We ran transition-state theory with Eckart tunneling on ωB97M-V//ωB97X-D3(BJ) on the gas-phase reaction Mo(MeCp)(CO)(NO) + Si(OH)(OSiH3)3 → MoH(OSi(OSiH3)3)(MeCp)(CO)(NO) (second reactant: a molecular model of a lone silanol; surface modeled: silica) (remark: not checked against measurements; overstated, as the saddle lies below the reactants) and found that its log10 of the ratio of reaction rate to collision rate at 100 °C in the high-pressure limit is -4.4, its log10 of the ratio of reaction rate to collision rate at 200 °C in the high-pressure limit is -5.3, its log10 of the ratio of reaction rate to collision rate at 300 °C in the high-pressure limit is -5.8 and its log10 of the ratio of reaction rate to collision rate at 400 °C in the high-pressure limit is -6.2.
When a surface O atom (bonded to Hf, and to Zr of the adsorbate; 0.3 Å above the adsorbate-free surface's top heavy atom) beside the adsorbed product of the step O-H* + O-Zr(NMe2)3* → (O)2Zr(NMe2)2* + HNMe2 (earlier: Zr(NMe2)4 binds at O-H and loses NMe2 as HNMe2) on hydroxyl-covered monoclinic HfO2(-111) with OH densities of 2.3 nm⁻² (terminal) and 2.3 nm⁻² (bridging) (adsorbate coverage of 0.76 per nm²) is calculated with PBEsol ΔSCF on r²SCAN+rVV10 geometries (remark: its lab check passed, but had no case like this; the product may have lower forms), the binding energy E_b of the oxygen 1s level with respect to the vacuum level of the surface without adsorbates (calibrated to one measured line) is 534.21 eV and the O 1s binding energy shift relative to the substrate peak is -1.14 eV.
We ran HSE06 on r²SCAN geometries on an O atom (bonded to 1 In and 2 Ga; 3.27 Å from the defect) at an O vacancy (charge 0; the missing O was bonded to 1 In and 2 Ga; nearest metals Ga at 1.5 Å, In at 1.9 Å, Ga at 2.4 Å, Ga at 3.3 Å and Ga at 3.7 Å) in non-crystalline In–Ga–Zn oxide with [In]:[Ga]:[Zn] = 2:3:1 (remark: such values missed their lab check; a learned potential made the glass) and found that its nuclear quadrupole coupling constant C_Q of ¹⁷O is 2.52 MHz.
We ran r²SCAN+rVV10 on polar orthorhombic (Pca21) Hf0.5Zr0.5O2 with Sr on 6.25% of the cation sites and compensating vacancies on 3.12% of the O sites ((111) epitaxial film, biaxial strain of 0%, alloy modelled by one Hf15Zr15Sr2O62 SQS, spatially uniform switching by oxygen transit through the metal planes, via Pbcm) and found that its average relative displacement of anions and cations on polarization reversal is 0.678 Å and its mean effective charge of an anion over its switching displacement is -2.01 e.
When a regular Si atom (as a self-trapping site) near the interface of SiO2 on Si(110) (4.0 Å into the amorphous SiO2 from interface 2, at a site bonded to 4 O) is calculated with HISS (remark: one site in one model; shallow levels aren't counted), the most stable charge state over the full Si bandgap is 0.00 e.
We ran r²SCAN on r²SCAN+rVV10 geometries on intact adsorbed benzaldehyde on α-cristobalite SiO2(101) with OSiMe3 and OH coverages of 2.4 and 2.4 nm⁻² (adsorbate coverage of 0.61 per nm²) (remark: one of several forms of this termination; at best metastable, as a reacted form is lower) and found that its adsorbate-induced vacuum level shift relative to the adsorbate-free surface is -0.42 eV.
When an O atom (bonded to 4 In; 3.83 Å from the defect) at an O vacancy holding two H (charge +2; as one H on metal and a hydroxyl; the missing O was bonded to 2 In and 2 Ga; nearest metals Ga at 1.8 Å, In at 2.4 Å, Ga at 2.4 Å, In at 2.4 Å and Ga at 3.4 Å) in a-InGaO (In:Ga = 3:1) is calculated with r²SCAN (remark: not checked against measurements; a learned potential made the glass; without the cell's charged background, about 0.2 eV higher per unit of positive charge; with the core hole its sign may differ), the initial-state O 1s core-level binding energy shift relative to the O average in the defect-free film is 0.30 eV and the initial-state O 1s core-level binding energy shift relative to the same atom in the defect-free structure is -0.06 eV.
We ran r²SCAN on FeAl in Pm-3m, no. 221 (shear plane (112), shear direction [-1-11], remaining stresses zero) (remark: a lower, probably false magnetic state was set aside; run without spin, though a magnetic state lies lower at the highest stress; past the first instability in r2SCAN) and found that its volumetric strain at a shear strain of 10.5% is 0.4 %, its volumetric strain at a shear strain of 14% is 0.7 %, its volumetric strain at a shear strain of 17.5% is 1.1 %, its volumetric strain at a shear strain of 21% is 1.5 %, its volumetric strain at a shear strain of 24.5% is 1.9 % and its volumetric strain at a shear strain of 25.6% is 2.1 %.
When the protonolysis reaction SiH2I2(g) + (CH3)2NNH2(g) → SiH2INHN(CH3)2(g) + HI(g) is calculated with PW6B95-D3(BJ)//ωB97X-D3(BJ) (remark: the same calculation in ωB97M-V missed its lab check on activation energies), the enthalpy of activation at 298 K (singlet pathway, from separated reactants) is 13.6 kJ/mol.
When cubic SiC (3C, F-43m) with 3.12% of the silicon atoms replaced by vanadium (1.5×10²¹ cm⁻³) (periodic impurity array (q = 0), undoped r2SCAN latt. params., site sym. -42m, w/o SOC) is calculated with HSE06 on r²SCAN geometries (remark: not checked against measurements; another form is close in energy, and other methods may prefer it), the lowest maj.-spin V d-level centroid in the CB, E − E_VBM is 3.05 eV, the bottom of the lowest V d level in the majority-spin channel of the conduction band, relative to the valence band maximum is 2.90 eV, the majority-spin lowest V d band top in the conduction band, referenced to the valence band maximum is 3.24 eV, the occupancy of the lowest majority-spin V d level in the conduction band is 0.0 % and the V contribution to the lowest V d level in the conduction band, majority-spin channel is 54 %.
When MoS2 in P6_3/mmc, no. 194 (2H polytype, pure shear stress on the (0001) plane in the [2-1-10] direction) is calculated with r²SCAN+rVV10 (remark: not checked against measurements), the critical engineering shear strain at the stress peak is 7.0 %.
We ran HSE on a defect pair of a Hf-on-Al substitution and an O-on-N substitution in wurtzite AlN (charge -1, spin 1/2, about Cs symmetry, nucleus: Hf with 1 O at 2.08 Å and 4 N at 2.09 to 2.84 Å, part of the defect and with the most spin) (remark: hardly checked against measurements for such a metal; the orbital term is left out, and may be large; the isotropic part lacks core polarization) and found that its ¹⁷⁷Hf Fermi contact hyperfine interaction is 11.0 MHz and its dipolar ¹⁷⁷Hf hyperfine coupling constant T (A∥ = a_iso + 2T) is -11.8 MHz.